Computed values

- NaO2Cl (C2/c, #15), +1% uniaxial strain along [001]: r2SCAN+D3(BJ) (remark: without LO-TO splitting) highest-frequency Γ mode without LO–TO splitting 843 cm^-1